Crystal & Space group & Theory & Result \\
\hline
SrZnSnF6 & P312 & r2SCAN & mean Bader basin volume (Sr) 17.2 Å³; mean Bader basin volume (Zn) 8.8 Å³; mean Bader basin volume (Sn) 20.9 Å³; mean Bader basin volume (F) 16.2 Å³ \\
Na$_{2}$CdPdCl$_{6}$ & P1, triclinic & r2SCAN+rVV10 & mean Bader basin volume (Na) 9.5 Å³; mean Bader basin volume (Cd) 16.4 Å³; mean Bader basin volume (Pd) 18.0 Å³; mean Bader basin volume (Cl) 30.8 Å³ \\
ZnTa2N4 & Fd-3m & r2SCAN & mean Bader basin volume (Zn) 11.2 Å³; mean Bader basin volume (Ta) 9.6 Å³; mean Bader basin volume (N) 13.2 Å³ \\
Ca2CuTaO6 & P21/m & r2SCAN & mean Bader basin volume (Ca) 11.5 Å³; mean Bader basin volume (Cu) 8.9 Å³; mean Bader basin volume (Ta) 8.8 Å³; mean Bader basin volume (O) 13.0 Å³ \\